Mg1 Sc1 Sn2 (space group P4/mmm, no. 123) was studied in DFT (LDA) (remark: doubtful), where its mean Fermi velocity equals 6.032 10⁵ m/s. Within DFT-PBEsol, WC-type zirconium monotelluride is found to have a mean Fermi velocity of 2.637 10⁵ m/s. Ca1 In3 (space group Pm-3m, no. 221) was studied in PBEsol+D3(BJ) (remark: doubtful), where its mean Fermi velocity equals 9.590 10⁵ m/s. Zr3Te (space group Pm-3m) was studied in HISS (remark: doubtful), where its mean Fermi velocity equals 3.862 10⁵ m/s. Within r2SCAN+rVV10, Ga1 Y1 (space group Cmcm, no. 63) (remark: doubtful) is found to have a mean Fermi velocity of 2.886 10⁵ m/s. CuO (space group F-43m) (-2.4% uniaxial strain along [110]) was studied in DFT-HSE06, where its mean Fermi velocity equals 4.017 10⁵ m/s. Mo1 Zr1 (space group P4/nmm, no. 129) was studied in rev-vdW-DF2 (remark: doubtful), where its mean Fermi velocity equals 3.823 10⁵ m/s. Within HSE12, L10 AuCu (space group P4/mmm) (-2.4% uniaxial strain along [001]) (remark: doubtful) is found to have a mean Fermi velocity of 12.92 10⁵ m/s.